First-principles data

According to HSE06, Bi3InS6 (space group No. 160) has a theoretical minimum vertical gap between the valence and conduction bands of 1.35 eV and a theoretical band gap with SOC of 0.71 eV.
According to HSE06, Ti3GeO8 (space group No. 71) has a theoretical minimum vertical gap between the valence and conduction bands of 3.13 eV, a volumetric mass density of 4.74 g/cc and a decomposition energy ΔEd (compound minus competing phases) of 45 meV per atom.
At the HSE06 level, Mg2HgTe3 (space group Cc) shows a theoretical minimum vertical gap between the valence and conduction bands of 2.02 eV, a theoretical band gap with SOC of 1.74 eV, a volumetric mass density of 5.10 g/cc and a decomposition energy ΔEd (compound minus competing phases) of 9 meV per atom.
At the HSE06 level, HgWO4 (space group No. 15) shows a theoretical minimum vertical gap between the valence and conduction bands of 4.22 eV, a theoretical band gap with SOC of 3.86 eV, a volumetric mass density of 8.86 g/cc and a decomposition energy ΔEd (compound minus competing phases) of 9 meV per atom. When HgWO4 (C2/c) is measured, the density is 9.212 g/cm³ (monoclinic).
According to HSE06, Cd4TeS3 (space group I-42m) has a theoretical minimum vertical gap between the valence and conduction bands of 1.82 eV and a theoretical band gap with SOC of 1.69 eV.
At the HSE06 level, CaGeO3 (space group No. 2) shows a theoretical minimum vertical gap between the valence and conduction bands of 5.23 eV, a theoretical band gap with SOC of 5.21 eV, a volumetric mass density of 3.90 g/cc and a decomposition energy ΔEd (compound minus competing phases) of 21 meV per atom. As measured, it has a density of 3.75 g/cm³ (wollastonite type).
At the HSE06 level, Sr2AgAuO4 (space group No. 12) shows a theoretical minimum vertical gap between the valence and conduction bands of 3.05 eV, a theoretical band gap with SOC of 2.82 eV, a volumetric mass density of 7.21 g/cc and a decomposition energy ΔEd (compound minus competing phases) of 11 meV per atom.
At the HSE06 level, CuHgInTe3 (space group C2221) shows a theoretical minimum vertical gap between the valence and conduction bands of 0.64 eV and a theoretical band gap with SOC of 0.38 eV.